[DFT (r2SCAN)] Y4RuIr2 (space group No. 166), neutral Ir self-interstitial, 28-atom cell: density of states N(E) averaged over approximately E_F ± 0.4 eV = 0.451 states/eV per atom
[DFT (r2SCAN)] 4H-elemental silver, Ca at a substitutional site (site 2 of 2), 1 in 36: unit-cell edge length a = 2.919 Å, unit-cell edge length c = 9.542 Å, mean distance between the dopant and its 12 nearest neighbours = 2.979 Å, lattice volume change on a per-atom basis = 1.643 %
[r2SCAN+SOC] SrRhGe3 (space group No. 107), (100) surface plane, 8.8 Å film: computed VBM–CBM gap = 0.00 eV
[PET-OMat-S (machine-learned potential)] Mn2Fe3Ni2 (space group No. 12) (remark: not the ground state; without LO-TO splitting): highest Γ-point phonon frequency = 265 cm-1
[SevenNet-0 (machine-learned potential)] Cr12AlGaGe2 (space group No. 202): ΔH_f = -0.23 eV/atom
[hybrid DFT (HSE06)] Ta7Mo (space group No. 166): computed VBM–CBM gap = 0.00 eV
[r2SCAN+SOC] MoWRh4 (space group No. 2): density of states N(E) averaged over approximately E_F ± 0.4 eV = 0.719 states/eV per atom
[DFT (LDA)] cubic titanium monocarbide, La dopant on a Ti site, 1 in 16: density of states N(E) averaged over approximately E_F ± 0.4 eV = 0.206 states/eV per atom
[DFT (PBEsol)] SrSbO2Cl (space group No. 11), (010) surface plane, 6.2 Å film: E_surf = 0.48 J/m^2
[EV93] KNaTeBr6 (space group No. 149) (remark: doubtful): average electron effective mass = 1.59 m_e
[revM06] RbBaHgBi (space group No. 216): computed max. energy gap near E_F = 2.137 eV, computed energy separation between the highest filled and lowest empty states = 2.137 eV
[PET-MAD-S 1.6 (machine-learned potential)] Cs2GeF2Br2Cl2 (space group No. 69): mean atomic volume = 30.0 Å³/atom
[BLYP] Ca2IrPtSn4 (space group No. 38): mean atomic volume = 24.9 Å³/atom
[MS-B86bl] La4As2SbP (space group P4/mmm) (remark: doubtful: it includes the strain energy of another functional's geometry): E_mix (ref. La2AsSb and La2AsP, both P4/mmm) = 24.29 meV atom⁻¹
[hybrid DFT (HSE06)] Sc4As3Se (space group No. 65), I dopant on a Se site, 1 in 4: density of states N(E) averaged over approximately E_F ± 0.4 eV = 0.251 states/eV per atom
[Hartree-Fock] La2Pd2O5 (space group P42/m), Ag substituting for Pd, 1 in 8: total spin moment per cell = 1 μB, maximum spin magnetic moment on a single atom = 0.716 μB
[DFT (r2SCAN)] CaGeO3 (calcium metagermanate) (space group No. 148), neutral missing Ge atom, 40-atom cell: average outward movement of the atoms coordinating the defect site = 0.282 Å, displacement d_max of the most displaced host atom = 0.397 Å
[hybrid DFT (HSE06)] Bi4Ta2O11 (space group P-1), Ge substituting for Ta (site 2 of 2), 1 in 4: computed max. energy gap near E_F = 2.572 eV, computed energy separation between the highest filled and lowest empty states = 0.933 eV, total spin moment per cell = 1 μB, maximum spin magnetic moment on a single atom = 0.219 μB
[PET-MAD-S 1.6 (machine-learned potential)] AgAt (space group F-43m), (110) surface, 14.1 Å film: E_surf = -0.07 J/m^2
[DFT (r2SCAN)] MgGa2GeN4 (space group No. 121), (100) surface plane, 9.2 Å film: ⟨d_NN⟩ = 1.873 Å, film thickness measured between the outermost atomic centers = 8.980 Å, shortest nearest-neighbor distance = 1.793 Å
[r2SCAN+SOC] BaSr2Zn (space group No. 123), (110) surface plane, 5.6 Å film (remark: doubtful): density of states N(E) averaged over approximately E_F ± 0.2 eV = 1.199 states/eV per atom
[hybrid DFT (HSE06)] La2Au4Ga3Al (space group C222), Pd substituting for Au (site 2 of 3), 1 in 12: substitution energy E_sub = -0.52 eV
[N12] CuCd6InO8 (space group P-42m), Na substituting for Cd (site 3 of 3), 1 in 12 (remark: doubtful: it includes the strain energy of another functional's geometry): substitution energy E_sub = -0.48 eV
[DFT (PBEsol)] CuAg3V4O12 (space group No. 71) (remark: doubtful: the cell and its end members may not have kept one structure): E_mix (ref. CuVO3 and AgVO3, both Im-3) = -1.888 meV atom⁻¹
[hybrid DFT (HSE06)] Pd2In3 (space group No. 164), Y dopant on a Pd site, 1 in 18: substitution energy E_sub = 2.28 eV
[HISS] GaAl3P2As2 (space group No. 156): computed minimum vertical band gap = 2.515 eV
[vdW-DF3-opt1] Hf3Zr2C5 (space group No. 139), (110) surface plane, 9.3 Å film (remark: doubtful: it includes the strain energy of another functional's geometry): E_surf = 2.04 J/m^2
[hybrid DFT (HSE06)] Ti2S3 (space group R-3), Co substituting for Ti (site 2 of 3), 1 in 12 (remark: doubtful): total spin moment per cell = 1 μB
[PET-OMAD-S (machine-learned potential)] Zr6C2N (space group No. 136), (001) surface plane, 10.0 Å film: E_surf = 2.51 J/m^2
[DFT (r2SCAN)] RbKCd2As2 (space group No. 164), (11-20) surface plane, 9.0 Å film: computed minimum vertical band gap = 1.041 eV
[SevenNet-0 (machine-learned potential)] NpCl4 (space group I41/amd), (110) surface, 11.6 Å film: E_surf = 0.06 J/m^2
[TM] B11 TiAu (space group No. 129), Ge dopant on an Au site, 1 in 16: density of states N(E) averaged over approximately E_F ± 0.4 eV = 0.584 states/eV per atom